## LiGeBO3 in Cc
DFT-r2SCAN results
density: 3.17 g/cm³
energy above competing phases: 113 meV/atom
cohesive energy: 5.42 eV/atom

## FeMoO₆Y₂ in R3, rhombohedral
r2SCAN+U results
density: 5.71 g/cm³
energy above competing phases: 47 meV/atom

## Mg2VSe4F in C2/m
r2SCAN+rVV10 results
density: 4.80 g/cm³
energy above competing phases: 120 meV/atom
cohesive energy: 4.02 eV/atom
states at Fermi level: 0.21 per eV per atom

## CInTi in P4/nmm, tetragonal
DFT-r2SCAN results
density: 6.27 g/cm³
cohesive energy: 5.53 eV/atom
states at Fermi level: 0.24 per eV per atom